{"formula": "TiAu3Zn2", "sg": "P4/mmm", "xc": "r2SCAN", "electronic DOS in a window of about ±0.2 eV centered on the Fermi energy [states/eV per atom]": 0.430, "electron spin polarization in an energy window around EF [%]": 9.23, "highest spin moment of any atom [μ_B]": 0.858}
{"formula": "MgSnP", "case": "thin (100)-oriented layer, roughly 9 angstroms thick, using the ordered phase's crystallographic axes, outermost magnesium atoms replaced by indium", "xc": "LDA", "remark": "doubtful", "electronic DOS in a window of about ±0.2 eV centered on the Fermi energy [states/eV per atom]": 0.581}
{"formula": "Ca2Ir2Al3", "sg": "C2/m", "case": "(001) facet, slab thickness = 12.8 Å", "xc": "PBEsol", "remark": "doubtful", "electronic DOS in a window of about ±0.2 eV centered on the Fermi energy [states/eV per atom]": 0.461}
{"formula": "Hf4ZrC2N3", "sg": "I4mm", "xc": "HSE06", "electronic DOS in a window of about ±0.2 eV centered on the Fermi energy [states/eV per atom]": 0.204}
{"formula": "Fe7Ga3", "sg": "C2/m", "case": "(110) facet, slab thickness = 10.5 Å", "xc": "BEEF-vdW", "electronic DOS in a window of about ±0.2 eV centered on the Fermi energy [states/eV per atom]": 0.734, "highest spin moment of any atom [μ_B]": 2.762}
{"formula": "Zr3Mn3Ge2Si", "case": "(10-10) film, about 11 Å thick (on the ordered crystal's own axes), with Ga for the outermost Ge", "xc": "vdW-DF2", "electronic DOS in a window of about ±0.2 eV centered on the Fermi energy [states/eV per atom]": 0.942, "electron spin polarization in an energy window around EF [%]": -9.19, "highest spin moment of any atom [μ_B]": 2.743}
{"formula": "TiFePt2", "sg": "I4/mmm", "xc": "HSE06", "electronic DOS in a window of about ±0.2 eV centered on the Fermi energy [states/eV per atom]": 0.328, "electron spin polarization in an energy window around EF [%]": -6.39, "highest spin moment of any atom [μ_B]": 3.373}
{"formula": "WMo2ReS8", "sg": "Cm", "case": "2D sheet, 1-layer", "xc": "rev-vdW-DF2", "electronic DOS in a window of about ±0.2 eV centered on the Fermi energy [states/eV per atom]": 0.577}